transition-state theory on HSE06-D3(BJ)//r2SCAN+rVV10 run on α-cristobalite SiO2(101) with 4.9 single silanols per nm², reaction O-AlMe2* + glycol → O-AlMe(OCH2CH2OH)* + CH4 (co-reactant's ligand exchange; following O-H* + AlMe3 → O-AlMe2* + CH4; the grafted Al is bonded to one O and one OH of the surface), 1.63 nm² cell (remark: r2SCAN+rVV10 missed its lab check on barriers) finished: log10 of the rate constant (s⁻¹) for reaction from the adsorbed state at 100 °C = 2.0, log10 of the rate constant (s⁻¹) for reaction from the adsorbed state at 200 °C = 4.1, log10 of the rate constant (s⁻¹) for reaction from the adsorbed state at 300 °C = 5.4, log10 of the rate constant (s⁻¹) for reaction from the adsorbed state at 400 °C = 6.3